DFT results

| Formula | Space group | Functional | Result |
|---|---|---|---|
| Y3Pd2 | R-3, No. 148 | r²SCAN | ω_p 1.88 eV; RMS Fermi velocity 1.81 ×10⁵ m/s; ρ_0 × λ 27.4 ×10⁻¹⁶ Ω m²; min. plasma freq. 1.76 eV; ω_p,max 2.09 eV; ρλ product along the best axis 22.3 ×10⁻¹⁶ Ω m² |
| Ba5Ag2In | I4/mcm, No. 140 | r²SCAN | ω_p 1.53 eV; RMS Fermi velocity 2.13 ×10⁵ m/s; ρ_0 × λ 49.6 ×10⁻¹⁶ Ω m²; min. plasma freq. 1.24 eV; ω_p,max 1.65 eV; ρλ product along the best axis 44.2 ×10⁻¹⁶ Ω m² |
| TlNp2Br8 | P-1, No. 2 | r2SCAN+U | ω_p 0.39 eV; RMS Fermi velocity 0.87 ×10⁵ m/s; ρ_0 × λ 300 ×10⁻¹⁶ Ω m²; min. plasma freq. 0.16 eV; ω_p,max 0.62 eV; ρλ product along the best axis 129 ×10⁻¹⁶ Ω m² |
| filled beta-Mn-type Mo3Ni2N | - | r²SCAN | ω_p 1.51 eV; RMS Fermi velocity 1.75 ×10⁵ m/s; ρ_0 × λ 41.0 ×10⁻¹⁶ Ω m² |
| ZrIn2Al | I-4m2, No. 119 | r²SCAN | ω_p 4.51 eV; RMS Fermi velocity 7.00 ×10⁵ m/s; ρ_0 × λ 17.5 ×10⁻¹⁶ Ω m²; min. plasma freq. 4.21 eV; ω_p,max 4.66 eV; ρλ product along the best axis 16.9 ×10⁻¹⁶ Ω m² |
| Sc5Mo | Cm, No. 8 | r²SCAN | ω_p 0.88 eV; RMS Fermi velocity 1.05 ×10⁵ m/s; ρ_0 × λ 72.4 ×10⁻¹⁶ Ω m²; min. plasma freq. 0.62 eV; ω_p,max 1.06 eV; ρλ product along the best axis 53.0 ×10⁻¹⁶ Ω m² |
| Pt7SnSi2 | I4/mmm, No. 139 | r²SCAN | ω_p 4.64 eV; RMS Fermi velocity 6.46 ×10⁵ m/s; ρ_0 × λ 15.8 ×10⁻¹⁶ Ω m²; min. plasma freq. 4.46 eV; ω_p,max 4.98 eV; ρλ product along the best axis 11.9 ×10⁻¹⁶ Ω m² |
| Hf2Mo | I4/mmm | r²SCAN | ω_p 4.67 eV; RMS Fermi velocity 3.90 ×10⁵ m/s; ρ_0 × λ 9.29 ×10⁻¹⁶ Ω m²; min. plasma freq. 4.15 eV; ω_p,max 4.92 eV; ρλ product along the best axis 8.21 ×10⁻¹⁶ Ω m² |
| K8PbTe6 | I-42m, No. 121 | r2SCAN+rVV10 | ω_p 2.20 eV; RMS Fermi velocity 4.70 ×10⁵ m/s; ρ_0 × λ 93.6 ×10⁻¹⁶ Ω m²; min. plasma freq. 0.62 eV; ω_p,max 3.71 eV; ρλ product along the best axis 48.5 ×10⁻¹⁶ Ω m² |
| Ti6Ni5Cu | P-1, No. 2 | r²SCAN | ω_p 2.31 eV; RMS Fermi velocity 1.92 ×10⁵ m/s; ρ_0 × λ 19.4 ×10⁻¹⁶ Ω m²; min. plasma freq. 1.54 eV; ω_p,max 2.80 eV; ρλ product along the best axis 13.9 ×10⁻¹⁶ Ω m² |
| HfAgAu2 | Pmmn, No. 59 | r²SCAN | ω_p 4.76 eV; RMS Fermi velocity 6.08 ×10⁵ m/s; ρ_0 × λ 14.2 ×10⁻¹⁶ Ω m²; min. plasma freq. 4.17 eV; ω_p,max 5.59 eV; ρλ product along the best axis 10.3 ×10⁻¹⁶ Ω m² |
| Zr3Te | P4/mmm, No. 123 | r²SCAN | ω_p 3.87 eV; RMS Fermi velocity 4.30 ×10⁵ m/s; ρ_0 × λ 14.9 ×10⁻¹⁶ Ω m²; min. plasma freq. 3.43 eV; ω_p,max 4.62 eV; ρλ product along the best axis 11.6 ×10⁻¹⁶ Ω m² |